DFT results

compound	symmetry	system	functional	remark	result
Mn2Se2S	R-3m	-	r²SCAN+rVV10	-	net magnetisation M of the isolated layer 8 μB per formula unit; monolayer thickness excluding van der Waals radii 5.91 Å; layer strain upon isolation from the bulk -0.5 %; interlayer d-spacing of the bulk 8.91 Å; nearest atom-pair distance across the interlayer gap 3.67 Å
tetragonal strontium titanium oxide	I4/mcm, #140	titanium vacancy defect (Vac_Ti)	r²SCAN with HSE06 band edges	further charges may be stable; By its imaginary polar vibration the perfect crystal would distort at 0 K, and these numbers are for the undistorted form	(2+/1+) double donor level above the valence band 0.91 eV; (1+/4-) transition level above the valence band 1.07 eV; (1+/4-) transition level below the conduction band 2.32 eV
rutile SnO2	P42/mnm	Zn on Sn's site next to interstitial H	PBE0	-	binding energy E_b (energy released on pairing) for (Zn_Sn-H_i)^{×} formed from Zn_Sn′ + H_i^{•} 1.12 eV; binding energy E_b (energy released on pairing) for (Zn_Sn-H_i)′ formed from Zn_Sn′′ + H_i^{•} 1.37 eV
V3Ga2O8	Cmce, #64	(021) facet, outermost layer V, subsurface 2 Ga and, on the other side, outermost layer 2 Ga, subsurface 6 O	DFT-r2SCAN	-	average surface energy 1.02 J m⁻²; isotropic part of the mean tensile surface stress -1.7 N/m